Simulation summary

tetragonal AuCd3Sc4(110) surface [P4/mmm, #123]; r2SCAN meta-GGA; surface energy 1.24 J/m²
tetragonal FeNb4P(101) surface [P4/nbm, #125]; r2SCAN meta-GGA; surface energy 2.57 J/m²